DFT results

According to DFT (r2SCAN), an O atom (bonded to 1 In and 2 Ga; 1.68 Å from the defect) at interstitial H (charge -1; as a hydroxyl; nearest metals Ga at 2.4 Å, Ga at 2.5 Å, In at 2.6 Å, Ga at 2.7 Å and In at 2.9 Å) in amorphous In-Ga-Zn oxide (In:Ga:Zn = 1:4:1) (remark: such values missed their lab check; a learned potential made the glass; metals trap two of the electrons, and in HSE06 such forms are almost never as stable as charge +1; includes a lasting rearrangement of the glass) has a quadrupole coupling C_Q of ¹⁷O of 5.42 MHz and a field-gradient asymmetry η of 0.17. At the LAK on r2SCAN geometries level, an O atom (bonded to 1 In, 1 Ga and 2 Zn; 3.47 Å from the defect) at an O vacancy (charge 0; the missing O was bonded to 2 In, 1 Ga and 1 Zn; nearest metals In at 2.1 Å, Zn at 2.2 Å, In at 2.3 Å, Ga at 2.4 Å and Zn at 3.3 Å) in am-InGaZnO₄ (remark: such values missed their lab check; a learned potential made the glass) shows a quadrupole coupling C_Q of ¹⁷O of -2.35 MHz.